Ag$_{3}$SbS$_{4}$ (space group Pmn2$_{1}$) by DFT-r2SCAN -> electron effective mass along [100] 0.14 m0, b-axis electron effective mass 0.15 m0, electron effective mass along c 0.15 m0